formula; symmetry; case; functional; remark; result
NbReS2Te2; P-6m2, No. 187; -; LDA; -; calculated band-gap energy 0.00 eV
Al2InGaO6; R3, No. 146; -; SevenNet-l3i5 (machine-learned potential); -; lowest zone-centre optic mode frequency (negative when imaginary) 159.8 cm^-1
SrSc2ZrO6; R32; -; r2SCAN; -; mh* (harmonic average over directions) 0.890 m₀
YSc2In2N5; Immm; +0.8% biaxial strain in the (001) plane; PBE; -; calculated minimum direct energy gap 1.015 eV
YSc3Al2N6; Pmm2, No. 25; -; PET-MAD-S 1.6+D3(BJ) (machine-learned potential); -; enthalpy of formation -1.85 eV per atom
MgHgSe2; P-4m2; -; PBEsol0; -; calculated band-gap energy 2.10 eV
Cd3ZnSe2Te2; P3m1, No. 156; -; SevenNet-0 (machine-learned potential); -; "G_Hill 11.25 GPa; Young's modulus (Voigt–Reuss–Hill average) 30.81 GPa; single-crystal elastic constant C11 52.69 GPa; single-crystal elastic constant C12 32.39 GPa; single-crystal elastic constant C13 29.74 GPa; single-crystal elastic constant C33 66.63 GPa"
Cd2OSe; R-3m; -; PBEsol; -; "DOS within ~0.2 eV of EF 0.165 states/eV per atom; ⟨vF⟩ 3.480 10⁵ m/s"
MnIrCoNi5; Pmmm, No. 47; -; SevenNet-0 (machine-learned potential); without LO-TO splitting; maximum zone-center phonon frequency (no LO-TO splitting) 259 cm^-1
NiPS3 (nickel phosphorus trisulfide); C2/m, No. 12; -0.5% biaxial strain parallel to (001); r2SCAN; -; magnetization M 0.00 μ_B/atom
InGaAlN3; P3m1, No. 156; -0.75% biaxial strain parallel to (0001); PBEsol; -; "a-axis length 3.241 Å; lattice constant c 16.15 Å; mass density 5.730 g/cm3; nearest-neighbor distance averaged over all atoms 1.943 Å; shortest bond length from Ga to its first coordination sphere 1.920 Å; longest center-to-vertex distance in the Ga coordination polyhedron 1.978 Å"
WTaSe2Te2; P-6m2, No. 187; -; PBEsol; -; calculated band-gap energy 0.00 eV